First-principles data

Germanium on a scandium site at an antiphase domain boundary lying on (111) in cubic scandium trialuminide (Al$_3$Sc) (Pm-3m) (shift vector (1/2)[1-10], taking its bulk site as zero) was studied in RPBE on rescaled r²SCAN geometries (VASP) (remark: not checked against measurements; the reference site may not be converged), where its E$_{seg}$ (1.2 Å from the fault midplane, coordinated by 11 Al + 1 Sc) equals -0.866 eV and its site energy at 3.5 Å from the fault center with 12 Al neighbors equals -0.317 eV.

Te_N at the (111) intrinsic stacking fault in cubic aluminum nitride (AlN) (F-43m) (+1 charge state, referenced to the corresponding bulk site on the energetically favored side of the polar fault) was studied in HSE06 on r²SCAN geometries (VASP) (remark: not checked against measurements; uncertain by about 0.02 eV from the potential step across the fault), where its E$_{site}$ (hexagonal stacking, 0.3 Å from the fault midplane toward the anion face) equals 0.621 eV, its segregation energy in a hexagonally stacked layer 2.2 Å from the fault centre towards the cation face equals 0.089 eV and its segregation energy in a cubic-stacked layer 4.7 Å from the fault centre towards the cation face equals -0.246 eV.

Within PBEsol on rescaled r²SCAN geometries (VASP), interstitial Cu at the (110) antiphase boundary in cubic gallium phosphide (GaP) (F-43m) (after an in-plane translation from the ideal structure, charge state +1, relative to its most stable bulk site) (remark: not checked against measurements) is found to have an E$_{seg}$ (1.6 Å from the fault midplane, coordinated by 3 P + 3 Ga) of 0.029 eV.

Within GGA-PBEsol, the Ga impurity on the (100) surface of cubic copper (Cu) (Fm-3m) (surface: vicinal (9 -1 1) (no reconstruction), step-edge direction: [011], terrace width: 11.4 Å, coverage: 1 Ga per 7.6 Å of step, reference: Ga substituted for top-layer Cu at mid-terrace) (remark: not checked against measurements) is found to have a substitutional site energy at a step-edge Cu position of -0.06 eV, a site energy for substitution of a top-layer Cu atom at the foot of the step of 0.10 eV, a site energy E$_{site}$ as an adatom attached to the step edge (bulk reference for the extra host Cu atom) of 0.17 eV and a relative energy of the adatom-on-terrace configuration (additional Cu atom taken at the bulk energy per atom) of 0.56 eV.